Computed values

| Formula | Symmetry | Functional | Bulk modulus [GPa] |
|---|---|---|---|
| HfTi2AlN | Cmcm | PBEsol | 153 |
| SrY₂S₃ | P3̄m1 | PBEsol | 83 |
| InGaPAs | P2221 | PBEsol | 68 |
| TaMoRuCoRh₄ | Amm2 | MACE-MPA-0 (machine-learned potential) | 288 |
| Ta₇NbPb | Imm2 | SevenNet-0 (machine-learned potential) | 162 |
| MgVO₃ | Cmcm | PBEsol | 118 |
| In₆TeS₂Se₃ | P3m1 | PET-OMat-S+D3(BJ) (machine-learned potential) | 28 |
| ordered HfAs₀.₅P₀.₅ | P6₃/mmc | PBEsol | 147 |
| Sc₂TaC₂ | C2/c | PBEsol | 150 |
| Ta₂O₅ | C2/m | PET-OMat-S (machine-learned potential) | 80 |
| Fe₄CoSi | P4/mmm | MACE-MPA-0 (machine-learned potential) | 210 |
| SrCa3Pd4Ag4 | Pmm2 | PET-OMat-S (machine-learned potential) | 71 |
| Al₅GaP₄As₂ | Cm | MACE-MPA-0 (machine-learned potential) | 90 |
| Cd3Hg4STe6 | Cm | PET-MAD-S 1.6 (machine-learned potential) | 40 |
| Ba₂SrLu₄O₉ | R32 | SevenNet-l3i5 (machine-learned potential) | 109 |
| Ba₂ZrTaO₆ | Fm3̄m | LDA | 191 |
| Pb₄SnS₅ | C2/m | PET-OMAD-S (machine-learned potential) | 53 |
| Ti₄ZnGa₁₁ | P4mm | PBEsol | 112 |
| ordered Cd₀.₅Hg₀.₅BeTe₂ | I4̄ | SevenNet-l3i5 (machine-learned potential) | 43 |
| FeCo₄Ir₇ | P2/m | PBEsol | 299 |
| BeZn₃Te₃S | R3m | r2SCAN | 58 |
| LiVSe2 | R3m | PET-OMAD-S+D3(BJ) (machine-learned potential) | 79 |
| SnAt₂ | P6₃mc | rVV10 | 18 |
| VRh₂Pt | Ama2 | PBEsol | 287 |